HfO₂(001) (monoclinic, hydroxylated, bridging OH at 7.6 nm⁻²), Hf atom (in Cl3Hf; bonded to 3 Cl, and to 3 O of the surface) of the adsorbed product of the step O-H* + HfCl4 → O-HfCl3* + HCl, at a coverage of 0.95/nm² by HSE06 ΔSCF on r2SCAN+rVV10 geometries (remark: its lab check passed, but had no case like this; its calibration, in a metal, may not carry over; the product may have lower forms; less sure for a transition metal in a compound) -> Hf 4f7/2 XPS binding energy referred to the vacuum level of the surface before adsorption and calibrated to a single measured peak 21.95 eV